Simulation summary

| crystal | symmetry | case | functional | remark | result |
|---|---|---|---|---|---|
| PdIrSi | F-43m, No. 216 | - | r²SCAN+D3(BJ) | - | density of states N(E) averaged over approximately E_F ± 0.4 eV 0.354 states/eV per atom |
| In3Sc2Y3N8 | Cm, No. 8 | substitutional zirconium impurity at the scandium site (site 2 of 2), 1 of 4 replaced | r²SCAN | - | cell parameter a 21.78 Å; cell parameter along the b axis 3.344 Å; lattice parameter c 5.773 Å; average distance from the impurity site to the 6 nearest atoms 2.288 Å; volume change per atom 0.167 % |
| NbLi2O3 | C2/m, No. 12 | - | HSE06 | - | heat of formation -2.4 eV per atom |
| tetragonal AlPt3 | P4/mbm, No. 127 | substitutional sodium impurity at the aluminum site, 1 of 8 replaced | HSE06 | - | density of states N(E) averaged over approximately E_F ± 0.4 eV 0.500 states/eV per atom |
| Y3RhPd2Sn3 | P-62m | (10-10) surface, 19.5 Å film | r²SCAN | - | work function 3.2 eV |
| In2AuPd | P4/mmm, No. 123 | (110) face, film thickness 4.7 Å | HSE12 | doubtful: the k-mesh, or the interpolation on it, may be too coarse | density of states N(E) averaged over approximately E_F ± 0.2 eV 0.203 states/eV per atom |
| Sn2Zr4CN | P-3m1, No. 164 | neutral antisite tin on the zirconium sublattice (next to 3 C), simulation box of 32 atoms | N12 | - | density of states N(E) averaged over approximately E_F ± 0.4 eV 0.436 states/eV per atom |
| InGaSe2 | C2/m | - | PBEsol+D3 | - | electron band mass 0.10 mₑ |
| AuInAs2 | C2/m, No. 12 | (010) face, film thickness 5.5 Å | HSE06 | - | work function 3.8 eV |
| Mn2Fe5Co | P-6m2 | - | GGA-PBEsol | - | cell parameter a 2.436 Å; lattice parameter c 15.46 Å; density 9.362 g/cm^3; nearest-neighbor distance averaged over all atoms 2.377 Å; shortest interatomic distance d_min 2.367 Å |
| Al2Ti3Hf2C3 | R-3m, No. 166 | neutral vacant carbon site (next to 6 Ti), simulation box of 40 atoms | vdW-DF2 | - | density of states N(E) averaged over approximately E_F ± 0.4 eV 0.433 states/eV per atom |
| Cu2CoZr | I4/mmm, No. 139 | - | r²SCAN | without LO-TO splitting | highest phonon wavenumber at q = 0 (without LO–TO splitting) 246 cm⁻¹ |
| PdEuKO3 | C2/m, No. 12 | substitutional strontium impurity at the europium site, 1 of 6 replaced | GGA-PBEsol | - | energy of substitution 1.3 eV |
| Cu2ScSi | Cmcm, No. 63 | substitutional tin impurity at the silicon site, 1 of 8 replaced | vdW-DF2 | doubtful: it includes the strain energy of another functional's geometry | energy of substitution 0.7 eV |
| In2Hf6N | P-3m1, No. 164 | - | HSE06 | - | density of states N(E) averaged over approximately E_F ± 0.2 eV 0.625 states/eV per atom |
| Au2Cu2Sn | P4/mbm | Pb substituting for Sn, 1 in 6 | optB88-vdW | - | density of states N(E) averaged over approximately E_F ± 0.4 eV 0.272 states/eV per atom |